Calculated properties

Q: What does r2SCAN meta-GGA give for a vacancy on the O sublattice (V_O) in beta-Ga2O3 (on the O site with 3 Ga neighbours at a mean 1.91 Å, net spin 1 μB at charge +1 and 0 μB at charge 0, in a metastable form at charge 0) (remark: one charge is never the lowest (negative U))?
A: The ΔQ (+1/0) is 3.85 amu^½ Å and the max. atomic displacement, +1/0 is 0.31 Å.

Task: estimate the r2SCAN meta-GGA result for a vacancy of O in monoclinic ZrO2 (space group P21/c) (on the O site with 3 Zr neighbours at a mean 2.09 Å, net spin 0 μB at charge +2 and 1 μB at charge +1).
Answer: ΔQ (+2/+1) 2.59 amu^½ Å and max. atomic displacement, +2/+1 0.19 Å

Q: What does HSE06 hybrid DFT give for O vacancy near the amorphous Al2O3/amorphous InGaZnO4 interface (3.8 Å into the amorphous InGaZnO4 from interface 1, at a site bonded to 3 Ga) (remark: one site in one model; one charge is only metastable; the glass itself may hold the carrier; a nearby site is lower; a lower state of another sort isn't counted; not converged with the cell's size; a lower structure may be missing; this method missed its lab check; includes rebonding)?
A: The ΔQ (+2/0) is 21.2 amu^½ Å.

Task: estimate the DD-r²SCAN result for an As–H defect pair (As_Si–H_i) in alpha-quartz SiO2 (net spin 0 μB at charge 0 and 1 μB at charge -1) (remark: it has rearranged away from the named sites; one charge is never the lowest (negative U)).
Answer: ΔQ (0/-1) 8.91 amu^½ Å and max. atomic displacement, 0/-1 1.10 Å

Q: What does r2SCAN meta-GGA give for an O interstitial (O_i) in InGaZnO4 (space group P2/m, no. 10) (with its cations ordered, net spin 1 μB at charge +1 and 0 μB at charge 0) (remark: one charge would lose its carrier to a band)?
A: The ΔQ (+1/0) is 2.64 amu^½ Å and the max. atomic displacement, +1/0 is 0.12 Å.

Task: estimate the HISS result for O on Ge's site in diamond-cubic Ge (space group Fd-3m) (net spin 1 μB at charge -1 and 0 μB at charge -2) (remark: it has rearranged away from the named sites).
Answer: ΔQ (-1/-2) 2.60 amu^½ Å and max. atomic displacement, -1/-2 0.14 Å

Task: estimate the DD-r²SCAN result for a Se atom occupying an O lattice site (Se_O) in corundum (Al2O3) (net spin 1 μB at charge +3 and 0 μB at charge +2, in a metastable form at charge +3 and +2) (remark: one charge is never the lowest (negative U)).
Answer: ΔQ (+3/+2) 8.71 amu^½ Å and max. atomic displacement, +3/+2 0.97 Å

Q: What does HISS give for a F atom occupying a C lattice site (F_C) in 4H-SiC (on the hexagonal site of C, net spin 1 μB at charge 0 and 0 μB at charge -1, in a metastable form at charge 0)?
A: The ΔQ (0/-1) is 1.11 amu^½ Å and the max. atomic displacement, 0/-1 is 0.14 Å.

Q: What does DD-r²SCAN give for Tc on Ga's site in zinc-blende GaP (space group F-43m) (net spin 0 μB at charge 0 and 1 μB at charge -1)?
A: The ΔQ (0/-1) is 1.92 amu^½ Å and the max. atomic displacement, 0/-1 is 0.14 Å.

Task: estimate the DD-r²SCAN result for C on Si's site next to Zn on Si's site in diamond cubic Si (space group Fd-3m) (net spin 1 μB at charge -1 and 0 μB at charge -2).
Answer: ΔQ (-1/-2) 1.42 amu^½ Å and max. atomic displacement, -1/-2 0.09 Å

Q: What does HISS give for a B interstitial defect (B_i) in baddeleyite-type HfO2 (net spin 1 μB at charge -2 and 0 μB at charge -3, in a metastable form at charge -3) (remark: one charge is never the lowest (negative U))?
A: The ΔQ (-2/-3) is 2.94 amu^½ Å and the max. atomic displacement, -2/-3 is 0.15 Å.

Task: estimate the HSE06 hybrid DFT result for N on Ga's site in wurtzite GaN (space group P63mc) (net spin 1 μB at charge +1 and 0 μB at charge 0).
Answer: ΔQ (+1/0) 1.99 amu^½ Å and max. atomic displacement, +1/0 0.32 Å

Q: What does DD-r²SCAN give for a Co atom occupying a Hf lattice site (Co_Hf) in HfZrO4 (space group Pc, no. 7) (net spin 4 μB at charge -1 and 3 μB at charge -2)?
A: The ΔQ (-1/-2) is 2.22 amu^½ Å and the max. atomic displacement, -1/-2 is 0.18 Å.

Q: What does DD-r²SCAN give for a C atom occupying a N lattice site (C_N) in β-Si3N4 (on the N site with 3 Si neighbours at a mean 1.73 Å, net spin 0 μB at charge +1 and 1 μB at charge 0)?
A: The ΔQ (+1/0) is 3.39 amu^½ Å and the max. atomic displacement, +1/0 is 0.62 Å.

Q: What does DD-r²SCAN give for a Si atom occupying a N lattice site (Si_N) in 2H-AlN (net spin 2 μB at charge +1 and 1 μB at charge 0)?
A: The ΔQ (+1/0) is 1.76 amu^½ Å and the max. atomic displacement, +1/0 is 0.25 Å.

Task: estimate the DD-r²SCAN result for a Ge–vacancy defect pair (Ge_C–V_C) in C (space group Fd-3m, no. 227) (net spin 1 μB at charge -1 and 0 μB at charge -2).
Answer: ΔQ (-1/-2) 0.22 amu^½ Å and max. atomic displacement, -1/-2 0.02 Å